Computed values

crystal & system & method & remark & result \\
\hline
α-cristobalite SiO2(101) with 4.9 single silanols per nm² & reaction O-Cr(acac)2* + H2O → O-Cr(OH)(acac)* + Hacac (co-reactant's ligand exchange; following O-H* + Cr(acac)3 → O-Cr(acac)2* + Hacac; the grafted Cr is bonded to one O and one OH of the surface), 1.63 nm² cell & r2SCAN+rVV10 & this method missed its lab check on barriers; a lower path may exist; the path ends above the lowest product, and the step's own rise may be far lower; the saddle may be that of another motion & overall barrier height, largest energy difference between any state and a later, higher one, counting desorption 2.98 eV \\
CH_Se in free-standing monolayer 1T-SnSe₂ & - & rev-vdW-DF2 & not checked against measurements & formation energy when neutral (from graphite, H2 gas and solid Se) 2.98 eV \\